DFT results

Task: estimate the r2SCAN meta-GGA result for NbCo2B [P21/c].
Answer: width of the hyperbolic energy window 0.00 eV, C*ab 1, lightness L* 80, a* (+ red, − green) 0.00, b* value 0.0 and minimum plasma energy over polarizations 1.12 eV

Task: estimate the r2SCAN meta-GGA result for TaFeGe [Pnma, #62].
Answer: width of the hyperbolic energy window 0.00 eV, C*ab 2, lightness L* 75.5, a* (+ red, − green) 1, b* value 2 and minimum plasma energy over polarizations 2.18 eV

Task: estimate the r2SCAN meta-GGA result for Nb₃W₂Mo₄ [P-3m1, #164].
Answer: width of the hyperbolic energy window 0.00 eV, C*ab 3, lightness L* 81, a* (+ red, − green) 3, b* value -1 and minimum plasma energy over polarizations 6.53 eV

Q: What does r2SCAN+rVV10 give for CaPdIn [Pnma, #62]?
A: The width of the hyperbolic energy window is 0.00 eV, the C*ab is 2, the lightness L* is 79, the a* (+ red, − green) is 2, the b* value is -1 and the minimum plasma energy over polarizations is 3.70 eV.

Q: What does r2SCAN meta-GGA give for Mg3TiNi2 [Fd-3m]?
A: The width of the hyperbolic energy window is 0.00 eV, the C*ab is 5, the lightness L* is 82.5, the a* (+ red, − green) is -3, the b* value is -3 and the minimum plasma energy over polarizations is 2.67 eV.

Q: What does r2SCAN meta-GGA give for Zr₄Ga₂S [C2/m, #12]?
A: The width of the hyperbolic energy window is 0.00 eV, the C*ab is 3, the lightness L* is 76, the a* (+ red, − green) is 1, the b* value is 3 and the minimum plasma energy over polarizations is 3.09 eV.

Q: What does r2SCAN meta-GGA give for ordered Ta₀.₂₅Nb₀.₇₅C [Cmmm, #65]?
A: The width of the hyperbolic energy window is 0.00 eV, the C*ab is 15, the lightness L* is 72, the a* (+ red, − green) is 3, the b* value is 14.6 and the minimum plasma energy over polarizations is 6.82 eV.

Task: estimate the r2SCAN meta-GGA result for Ta₃WTe₂S₆ [Imm2, #44].
Answer: width of the hyperbolic energy window 0.41 eV, C*ab 3, lightness L* 64, a* (+ red, − green) -2, b* value -2 and minimum plasma energy over polarizations 0.57 eV